GeO2 (germanium(IV) oxide) (R32) by r²SCAN -> total magnetic moment per atom 0.00 μB/atom
Cs2NiCoO4 (C2) by r2SCAN+U -> calculated bandgap 0.96 eV
Ca2Ti2Ni3Si3 (Pm) by GGA-PBE -> theoretical density 3.95 g/cm^3, E_compound − E_competing phases 41 meV atom⁻¹, E_coh 4.88 eV per atom, DOS at the Fermi level 0.59 per eV per atom
MgB4 (magnesium tetraboride) (Pnma) by r²SCAN -> heat of formation -0.17 eV per atom [measured: formation enthalpy -105.1 kJ/mol (298 K)]